[r2SCAN] MnNi3Ga (C2/c): average vacancy-set energy = 1.32 eV
[r2SCAN] famatinite Ga0.75Al0.25As (102) surface: γ_surf = 0.75 J/m^2